formula; system; theory; remark; result
hydroxylated anatase TiO2(001) slab with 4.7 terminally bound OH per nm² of surface; "surface Ti atom (bonded to 5 O, and to N of the adsorbate; 1.6 Å below the adsorbate-free surface's top heavy atom; one of 2 alike) beside intact adsorbed N2H4, adsorbed at an areal density of 0.78/nm²"; r²SCAN ΔSCF on r²SCAN+rVV10 geometries; "the real surface's full reconstruction is left out; less sure for a transition metal in a compound"; "core-level Ti 2p3/2 binding-energy shift (relative to the substrate's own line) -0.10 eV; initial-state part of the Ti 2p3/2 shift (relative to the substrate's own line) -0.26 eV; final-state (screening) part of the Ti 2p3/2 shift (relative to the substrate's own line) 0.16 eV"
clean (100) surface of TiN; "surface Ti atom (bonded to 5 N, and to Cl of the adsorbate; 0.1 Å below the adsorbate-free surface's top heavy atom) beside the adsorbed product of the step AlMe2Cl → AlMeCl* + Me*, adsorbed at an areal density of 0.86/nm²"; r²SCAN ΔSCF on r²SCAN+rVV10 geometries; "its lab check passed, but had no case like this; the program warned about the relaxation's electronic state; the product may have lower forms"; "core-level Ti 2p3/2 binding-energy shift (relative to the substrate's own line) 0.14 eV; initial-state part of the Ti 2p3/2 shift (relative to the substrate's own line) 0.26 eV; final-state (screening) part of the Ti 2p3/2 shift (relative to the substrate's own line) -0.12 eV"
bare (001) surface of C54-TiSi2; "surface Ti atom (bonded to 8 Si, and to O of the adsorbate; 0.1 Å above the adsorbate-free surface's top heavy atom; one of 2 alike) beside intact adsorbed Ti(OiPr)4, adsorbed at an areal density of 0.64/nm²"; RPBE ΔSCF on r²SCAN+rVV10 geometries; "its lab check passed, but had no case like this; the thin slab distorts; the surface is metastable, as it has a lower form"; core-level Ti 2p3/2 binding-energy shift (relative to the substrate's own line) 0.83 eV
O-covered Ir(111) (0.25 ML, fcc sites, 2×2); Ti atom (bonded to 4 F, and to O of the surface) of intact adsorbed TiF4, adsorbed at an areal density of 0.98/nm²; RPBE ΔSCF on r²SCAN+rVV10 geometries; "not checked against measurements; partly dissociated, with a bond stretched by over 18%; a bond of the surface opens; less sure for a transition metal in a compound"; core-level Ti 2p3/2 binding-energy shift (relative to Ti bonded to 4 F in gaseous TiF4, after adding the adsorbate-free surface's work function) -5.33 eV